Q: What does r²SCAN give for V4Co5 [I4/mmm]?
A: The normalized volume derivative of the magnetic moment, (V/M)(dM/dV) is 3.40 and the inverse volume compressibility is 183 GPa.

Task: estimate the r²SCAN+SOC result for monoclinic H8N2S5 [P21/c].
Answer: VB spin splitting 0.00 meV, valence-band spin-splitting constant 0.00 eV Å, spin splitting ΔCB 0.00 meV and conduction-band spin-splitting coefficient α 0.00 eV Å

Task: estimate the HSE result for monoclinic HoSe6Tb2Tl3 [C2/m] (remark: 4f levels left out).
Answer: calculated bandgap energy 1.71 eV

Q: What does r²SCAN+U give for NaCuPd2F8 [C2/m]?
A: The net magnetization is 0.00 μ_B/atom.

Q: What does r²SCAN give for rhombohedral CaCu9Sc2 [R-3m]?
A: The CIELAB lightness L* is 83, the CIELAB a* is 1, the b* value is 11 and the CIELAB chroma is 11.

Task: estimate the r²SCAN result for rhombohedral BrCsF2 [R-3m].
Answer: first-neighbor distance r(Br–F) 1.97 Å and first-neighbor distance r(Cs–F) 3.02 Å

Q: What does r²SCAN give for LaY2InC [P4/mmm]?
A: The first-neighbor distance r(Y–C) is 2.48 Å, the first-neighbor distance r(La–C) is 2.60 Å and the first-neighbor distance r(La–In) is 3.51 Å.

Q: What does r²SCAN give for hexagonal Cu2Hf3In3 [P-62m]?
A: The electric field gradient Vzz at Hf is 18.1 ×10²¹ V/m², the ηQ(Hf) is 0.45, the Hf quadrupolar coupling magnitude is 1475 MHz, the frequency of the uppermost Hf NQR line is 309 MHz, the electric field gradient Vzz at Cu is -3.24 ×10²¹ V/m² and the ηQ(Cu) is 0.00.